DFT results

With GGA-PBEsol, we obtain for Ti3CuZn2 (P4mm) a magnetic moment per atom of 0.05 μB per atom.